First-principles data

crystal; case; method; remark; result
a free-standing (101) film of 8 cation layers cut from monoclinic (P21/c) Hf0.5Zr0.5O2; Hf and Zr in alternate planes, bare; HSE06 on r2SCAN+rVV10 geometries; "not checked against measurements; the k-mesh can miss a band edge"; electron affinity from the bulk CBM, averaged over both surfaces 1.54 eV
free-standing ZrO2 slab (parent phase: polar orthorhombic Pca21, orientation: (111), cation layers: 3); polar c axis, coverage of 4 H2O per 46 Å² on each face; HSE06 on r2SCAN+rVV10 geometries; "not checked against measurements; some molecules are loosely bound and turn easily; sensitive to the arrangement of H; the k-mesh can miss a band edge"; "Eea relative to the bulk conduction-band edge (positively polarised face) 0.77 eV; electron affinity from the bulk CBM at the negative polar surface 1.37 eV"
a free-standing (101) film of 8 cation layers cut from polar orthorhombic (Pca21) HfO2; polar axis c, with 1 × (O added as a peroxide) on each face per 36 Å² cell; r2SCAN+rVV10; "not checked against measurements; it may have no barrier to the lower form; only metastable; the k-mesh can miss a band edge"; "Eea relative to the bulk conduction-band edge (positively polarised face) 1.98 eV; electron affinity from the bulk CBM at the negative polar surface 4.13 eV"